Calculated properties

When PtNaCs₂H₅ (P4/mmm, #123) is calculated with r²SCAN+rVV10, the density is 4.90 g/cm³, the energy above competing phases is 27 meV/atom and the cohesive energy is 2.69 eV/atom.